WC predicts that a (100)-oriented surface of GaAu2CaGe in P4/nmm, #129 (d_slab = 4.3 Å) (remark: doubtful) has a density of states within about 0.2 eV of the Fermi level of 0.406 states/eV per atom.
DFT-LDA gives GaIrSrO6 in P312, #149 a density of states within about 0.2 eV of the Fermi level of 0.668 states/eV per atom.